DFT results

Crystal	System	Method	Remark	Band-center energy of the second-lowest V d level in the majority-spin conduction band, referenced to the VBM [eV]	E − EV at the bottom of the second-lowest majority-spin V d conduction-band level [eV]	top of the second-lowest majority-spin V d-derived conduction-band level, measured from the valence band maximum [eV]	Filling fraction of the second-lowest V d level in the conduction band for the majority spin [%]	V site projection of the second-lowest spin-majority V d-derived conduction-band state [%]
SnO2 (P42/mnm) doped on the Sn site at an atomic ratio V/(V+Sn) of 4.17% (1.1×10²¹ cm⁻³)	regularly spaced neutral dopants, constrained to the pristine r2SCAN cell, no SO coupling	DFT (r2SCAN)	not checked against measurements	3.99	3.71	4.14	0.0	47